First-principles data

r2SCAN+rVV10 gives the 197Au nuclear gamma resonance (NGR) spectrum of GaAuBr5 (space group No. 15) an electric quadrupole splitting at the gold nucleus of 1.51 mm/s, an EFG tensor eigenvalue Vzz for Au of 12.4 ×10²¹ V/m² and an EFG asymmetry parameter η at the Au site of 0.97.
DD-RSH-CAM gives interstitial Ti in zinc-blende ZnSe (space group F-43m) (remark: further charges may be stable; this method failed its lab check on such levels) an E(3+/2+) - E_VBM of 0.24 eV and an E_CBM - E(2+/+) of 0.91 eV.